We ran ωB97M-V//ωB97X-D3(BJ) on the product complex of the gas-phase ligand exchange Nb(N(CH3)2)5 + Si2H6 → NbH(N(CH3)2)4 + CH3N(CH3)SiH2SiH3 (singlet) (remark: not checked against measurements) and found that its enthalpy change from the free reactants at 298 K is -13.4 kJ mol⁻¹. When an N vacancy near the interface of Si3N4 on the polar faces of Al0.25Ga0.75N (1.4 Å into the Al0.25Ga0.75N from interface 1, the metal face, (0001), of Al0.25Ga0.75N against Si3N4, at a site bonded to 4 Ga) is calculated with HSE06 (remark: one site in one model; this method missed its lab check), the 69Ga isotropic hyperfine interaction at the main spin-bearing atom, charge state 0 is 1384.4 MHz. When Mn on Ga's site next to a vacancy of Ga in wurtzite GaN (space group P63mc) (charge 0, spin 5/2, about Cs symmetry, nucleus: Ga with 4 N at 1.93 to 1.95 Å, 3.16 Å from the atom with the most spin, mean of 2 alike) is calculated with r2SCAN on HSE06 geometries (remark: may be spin-contaminated; the isotropic part lacks core polarization; in a test radical the isotropic part was over 25% off the all-electron value), the gallium-69 contact hyperfine constant is 32.5 MHz and the axial hyperfine coupling constant b of ⁶⁹Ga (with A∥ = a + 2b) is 1.59 MHz. When a Ni-for-Y substitution in bixbyite Y₂O₃ (on the Y site with 6 O neighbours at a mean 2.28 Å, net spin 1 μB at charge 0 and 2 μB at charge -1) is calculated with DD-r2SCAN (remark: the carrier changes its orbital on the way; the host also self-traps holes; such barriers missed their lab check, and real ones can be far lower), the Marcus hole-capture barrier, q = -1 is 0.05 eV. We ran a mean-field microkinetic model on rev-vdW-DF2 (worse than guessing on published processes) on thermal ALD of Ir on Ir(100) from Ir(hfac)(CO)2, then H2O (doses: 10 Pa for 2 s then 100 Pa for 10 s, with 5 s purges, hfac: hexafluoroacetylacetonate) (remark: this model missed its lab check; the model has no sink for the precursor's carbon, so any that stays limits growth; no sign that the precursor is stable; the precursor may go on decomposing, so the real window may end far lower; the film may be impure) and found that its ALD window upper limit (scan range 50–400 °C) is 400 °C. We ran PW6B95-D3(BJ)//ωB97X-D3(BJ) on the MoO₂(CH₃)Cl···Ga(CH₃)₂Cl product complex formed by gas-phase ligand exchange between MoO₂Cl₂ and Ga(CH₃)₃ (singlet) (remark: not checked against measurements) and found that its enthalpy change from the free reactants at 298 K is -99.1 kJ mol⁻¹. We ran HSE06 on a C-for-O substitution neighboring a Ga-for-Al substitution in α-Al₂O₃ (charge -1, spin 1/2, about C1 symmetry, nucleus: O with 4 Al at 1.86 to 1.96 Å, 2.7 Å from the atom with the most spin, mean of 2 alike) and found that its net p-electron spin within the atom's projector augmented-wave sphere is 0.028 electrons. We ran rev-vdW-DF2//r2SCAN+rVV10 on aniline adsorbed on graphite(0001) (coverage 0.77 per nm², intact) and found that its energy of adsorption, negative when adsorption is favorable is -0.57 eV. When the reaction SiH2Cl2 → SiH2Cl* + Cl* (dissociative adsorption) on bare wurtzite ZnO(10-10) (1.34 nm² cell) is calculated with rev-vdW-DF2//r2SCAN+rVV10 (remark: not checked against measurements; the path is probably at a poor site), the reaction energy relative to the separated reactants is -2.19 eV. We ran r2SCAN on interstitial Ar (Arᵢ) diffusion in cubic Ta (space group No. 229) (remark: not checked against measurements) and found that its classical energy barrier to three-dimensional migration (no ZPE) is 0.64 eV and its ZPE-corrected migration barrier for 3D diffusion is 0.63 eV. When an O vacancy near the interface of orthorhombic HfO2(100) on amorphous Al2O3 (1.9 Å into the amorphous Al2O3 from interface 2, at a site bonded to 3 Al) is calculated with r2SCAN (remark: one site in one model; not converged with the cell's size; a lower structure may be missing; the same calculation in HSE06 missed its lab check), the (+2/0) charge transition level above the VBM of orthorhombic HfO₂ is 2.94 eV. We ran PBEsol on HSE06 geometries on an Au-for-Mg substitution in periclase (MgO) (charge +1, spin 1, about Oh symmetry, nucleus: Mg with 6 O at 2.07 to 2.14 Å, 3.02 Å from the atom with the most spin, mean of 12 alike) and found that its CQ(²⁵Mg) is 1.60 MHz and its Voronoi spin population of the atom is -0.002 electrons.